Simulation summary

[PBEsol] NbV3Ir4 [I4/mmm] (remark: doubtful: the cell and its end members may not have kept one structure): ΔH_mix relative to NbIr (P4/mmm) and VIr (P4/mmm) = 24.11 meV/atom
[PBEsol] strontium calcium titanium fluoride (SrCaTi₂F₁₂) [#166] (remark: doubtful): reciprocal of the direction-averaged inverse hole effective mass = 3.103 m0
[r²SCAN] gold fluoride (AuF₂) [#64], Zn at the Au position (ZnAu), 1 out of 8: density of states within about 0.4 eV of the Fermi energy = 0.337 states/eV per atom
[rev-vdW-DF2] Nb₃Pd₂Al₃ intermetallic [#189]: density of states within about 0.4 eV of the Fermi energy = 0.618 states/eV per atom
[HSEsol] calcium gold tin nitride (Ca₄AuSnN₂) [#38], (010) surface, film 8.7 angstroms in thickness: density of states within about 0.2 eV of the Fermi energy = 0.314 states/eV per atom
[r²SCAN] lanthanum silver fluoride (LaAgF₄) [#123], (101) surface, film 6.6 angstroms in thickness: E_surf = 0.4 J/m²
[MACE-MPA-0 (machine-learned potential)] Y₅CS₅ [#2], neutral Y monovacancy (VY) (site 2 of 3), 33-site supercell, all Δμ = 0 relative to the elemental phases: defect formation energy = 3.9 eV
[PET-OMat-S (machine-learned potential)] In₆NP₄As [#156], neutral P monovacancy (VP) (site 1 of 4), 36-site supercell, all Δμ = 0 relative to the elemental phases: defect formation energy = 2.0 eV
[optB88-vdW] titanium arsenide (Ti₂As) [#139], (001) surface, film 7.0 angstroms in thickness: computed E_g = 0.0 eV
[r²SCAN] zirconium titanium molybdenum carbide (Zr₂TiMoC₄) [#12], neutral Ti monovacancy (VTi), 32-site supercell, all Δμ = 0 relative to the elemental phases: defect formation energy = 6.9 eV
[PBEsol] barium lanthanum yttrium oxide (Ba₃La₂Y₂O₉) [#146]: formation energy from the elements = -3.2 eV atom⁻¹
[optPBE-vdW] indium gallium aluminum antimonide (InGa₄AlSb₆) [#6], neutral antisite Ga on the Sb sublattice (GaSb) (site 5 of 6), 24 atoms per supercell: computed occupied-unoccupied gap = 0.000 eV